Calculated properties

1. Ba3Sc2Cr2As2O5 (I4/mmm), -3% biaxial strain parallel to (100): DFT-HSE06 net magnetization 0.00 Bohr magnetons per atom
2. WTi2O6 (P-31m): PBEsol+SOC net magnetization 0.17 Bohr magnetons per atom
3. Mn2GeCl6 (C2/m), up-up-down-down antiferromagnetic order: rVV10 net magnetization 0.00 Bohr magnetons per atom
4. Ir3Fe3Cu2 (Cmmm): DFT-PBEsol net magnetization 1.11 Bohr magnetons per atom